Computed values

A sheet of WMoS4 (+1% biaxial strain in its plane) was studied in LDA, where its electron affinity equals 4.35 eV.